## free-standing Hf₀.₅Zr₀.₅O₂ slab (parent phase: tetragonal P42/nmc, orientation: (101), cation layers: 6), indexed on a 3.6 × 3.6 × 5.2 Å cell, Hf and Zr in alternate planes, with 2 H2O taken up on each face, doped with 2 Y for Hf and 1 O vacancy per 45 Å² cell, dopants in the second cation layer at the face with the higher vacuum level before doping
one-shot HSE06 on r²SCAN+rVV10 orbitals and geometries results
remark: not checked against measurements
energy of solution of cubic bixbyite Y₂O₃ with formation of monoclinic HfO₂: -0.376 eV per Y

## free-standing ZrO₂ slab (parent phase: polar orthorhombic Pca21, orientation: (001), cation layers: 6), c-axis polar slab, 1×2 periodicity, 2 × (OH⁻ on the positive, H⁺ on the negative face), 1 Y_Zr plus 1 H_i per 53 Å² cell, dopants in the top cation layer of the P+ surface
LDA on r²SCAN+rVV10 geometries results
remark: not checked against measurements; includes a lasting rearrangement of the host
incorporation energy of Y from bixbyite Y₂O₃ and H₂O, with monoclinic ZrO₂ as by-product: -1.274 eV per Y

## c-CeO₂(111) (fluorite, Fm-3m, free-standing slab, 6 cation layers), 2 Y_Ce and 1 V_O in a bare 1×2 cell of 102 Å², dopants in the first subsurface cation layer
one-shot HSE06 on r²SCAN+rVV10 orbitals and geometries results
remark: not checked against measurements
solution energy (taking up bixbyite Y2O3 and giving off fluorite CeO2): 0.127 eV per Y